Simulation summary

We ran DFT-r2SCAN on ordered Mg₀.₂₅Zn₀.₇₅O in Cm, no. 8 and found that its formation energy is -1.95 eV per atom.
When NaCoF₃ in Pnma, no. 62 is calculated with DFT-HSE06, the formation energy is -2.67 eV per atom.
When spinel Lu₂CdSe₄ is calculated with r2SCAN+rVV10, the formation energy is -1.71 eV per atom.
We ran DFT-r2SCAN on ordered Mg₀.₅Zn₀.₅S in Pna2₁, no. 33 and found that its formation energy is -1.31 eV per atom.
When stannite Ag2CdGeSe4 in I-42m is calculated with r2SCAN+rVV10, the formation energy is -0.34 eV per atom.
When NiAs-type VS (NM calculation) is calculated with DFT-r2SCAN, the formation energy is -1.01 eV per atom. In the lab, VS (B8, P63/mmc) shows a formation enthalpy of -188 kJ/mol (298 K).
We ran r2SCAN+rVV10 on Hf₂O₂SeS in P4mm, no. 99 and found that its formation energy is -2.72 eV per atom.
We ran r2SCAN+rVV10 on Cs₄RbTh₁₀Ga₂₄ in Pmm2, no. 25 and found that its formation energy is -0.58 eV per atom.